Crystal; Symmetry; Method; Net moment [μB per atom]
CsPt₈Si₈; I4₁/a; DFT-r2SCAN; 0.0
Li₃Cd₂SbO₆; C2/m; DFT-r2SCAN; 0.0
LiCaAlN₂; Pmc2₁; DFT-r2SCAN; 0.0
Au₃Ti₆N₄; P3̄1m; DFT-r2SCAN; 0.0
Ge₂TeSe; R3m; HSEsol; 0.0
Li3VO4; I-42m; r2SCAN+U; 0.0
PdBi₂; Pnnm; DFT-r2SCAN; 0.0
Ba₃Sc₂Te₂O₁₂; Pn3̄m; DFT-r2SCAN; 0.0